First-principles data

zinc oxide, Ir dopant on a Zn site, charge 0, spin 3/2, about C3v symmetry, nucleus: O with 3 Zn at 1.96 to 1.97 Å and 1 Ir at 2.13 Å, 2.13 Å from the atom with the most spin by HSE06 hybrid DFT → net p spin on the atom (in its PAW sphere) 0.087 electrons
ordered Hf0.5Zr0.5O2 (#7), Y dopant on a Zr site neighboring interstitial H, polar orthorhombic phase, Hf and Zr in alternate (001) planes, charge +1, spin 1/2, about C1 symmetry, nucleus: O with 2 Hf at 2.08 to 2.13 Å, 1 Zr at 2.21 Å and 1 Y at 3.02 Å, 2.72 Å from the atom with the most spin by HSE06 hybrid DFT (remark: a lower, rearranged state exists) → net p spin on the atom (in its PAW sphere) 0.040 electrons
sapphire (alumina), F dopant on an O site neighboring a Ge dopant on an Al site, charge -1, spin 1/2, about C1 symmetry, nucleus: O with 4 Al at 1.88 to 1.96 Å, 2.91 Å from the atom with the most spin by HSE06 hybrid DFT (remark: this charge is never the stable one) → net p spin on the atom (in its PAW sphere) 0.023 electrons
rutile tin dioxide (#136), Hg dopant on a Sn site, charge 0, spin 1, about D2h symmetry, nucleus: O with 2 Sn at 2.04 to 2.05 Å and 1 Hg at 2.17 Å, 2.17 Å from the atom with the most spin, mean of 4 alike by HSE06 hybrid DFT → net p spin on the atom (in its PAW sphere) 0.215 electrons
rutile germanium dioxide, Al dopant on a Ge site neighboring a N dopant on an O site, charge +1, spin 1/2, about C1 symmetry, nucleus: O with 1 N at 1.42 Å, 1 Al at 1.97 Å and 1 Ge at 2.03 Å, 1.42 Å from the atom with the most spin by HSE06 hybrid DFT (remark: this charge is never the stable one) → net p spin on the atom (in its PAW sphere) 0.044 electrons
cubic yttrium oxide (#206), Hf dopant on an Y site neighboring a missing O atom, charge 0, spin 1/2, on the Y site with 6 O at a mean 2.28 Å, about C1 symmetry, nucleus: O with 4 Y at 2.24 to 2.31 Å, 4.46 Å from the atom with the most spin by HSE06 hybrid DFT → net p spin on the atom (in its PAW sphere) 0.007 electrons
monoclinic hafnium oxide (#14), Ba dopant on a Hf site neighboring interstitial H, charge 0, spin 1/2, about C1 symmetry, nucleus: O with 3 Hf at 2.05 to 2.12 Å, 2.65 Å from the atom with the most spin by HSE06 hybrid DFT (remark: this charge is never the stable one) → net p spin on the atom (in its PAW sphere) 0.021 electrons
β-gallium oxide, Hf dopant on a Ga site neighboring a Li dopant on a Ga site, charge +1, spin 1, on the Ga site with 4 O at a mean 1.84 Å and the Ga site with 6 O at a mean 2.00 Å, about C1 symmetry, nucleus: O with 1 Li at 1.94 Å and 2 Ga at 2.01 to 2.02 Å, with the most spin by HSE06 hybrid DFT → net p spin on the atom (in its PAW sphere) 0.725 electrons
gallium nitride, Sc dopant on a Ga site neighboring a missing N atom, charge -1, spin 1, about Cs symmetry, nucleus: N with 4 Ga at 1.94 to 2.00 Å, 3.14 Å from the atom with the most spin by HSE06 hybrid DFT (remark: the ground state is unsure) → net p spin on the atom (in its PAW sphere) 0.049 electrons
hafnon (hafnium silicate), Si-on-Hf antisite defect neighboring interstitial H, charge +2, spin 1/2, about C1 symmetry, nucleus: O with 1 Si at 1.67 Å and 1 Hf at 2.15 Å, with the most spin by HSE06 hybrid DFT → net p spin on the atom (in its PAW sphere) 0.615 electrons
m-zirconia, Ru dopant on a Zr site, charge 0, spin 1, about C1 symmetry, nucleus: O with 1 Ru at 1.89 Å and 2 Zr at 2.11 to 2.21 Å, 1.89 Å from the atom with the most spin by HSE06 hybrid DFT → net p spin on the atom (in its PAW sphere) 0.119 electrons
aluminum nitride, Mg dopant on an Al site neighboring a Zr dopant on an Al site, charge +1, spin 1/2, about Cs symmetry, nucleus: N with 4 Al at 1.89 Å, 2.9 Å from the atom with the most spin by HSE06 hybrid DFT → net p spin on the atom (in its PAW sphere) 0.043 electrons